Calculated properties

| formula | space group | case | functional | remark | electron affinity χ [eV] |
|---|---|---|---|---|---|
| β-Ge3N4 | P63/m | (0001) surface, 7.7 Å film | HSE06@PBE | - | 4.73 |
| ScAlN<sub>2</sub> | #123 | (110) surface, 19.3 Å slab | r2SCAN+D3(BJ)-ATM | - | 2.33 |
| Al<sub>3</sub>N<sub>2</sub>As | - | (100)-oriented film, ≈10-Å-thick layer with the outermost As substituted by P, indices in the ordered crystal's lattice basis | PBE+D4 | - | 3.97 |
| CdI2-type MgBr2 | P-3m1 | sheet, 4 layers | PBE+D2 | - | 2.73 |
| Ga<sub>2</sub>SeS | - | atomically thin sheet | HSE | doubtful | 3.69 |
| zircon-type LuPO4 | I41/amd | (110) surface, 7.2 Å film | GGA-PBE | - | 2.91 |
| NbSiC<sub>2</sub> | #160 | (11-20) surface, 6.4 Å slab | optB88-vdW | - | 4.38 |
| Pd<sub>3</sub>P<sub>2</sub>S<sub>8</sub> | #164 | atomically thin sheet, 1-layer | HSE06@PBE | - | 4.38 |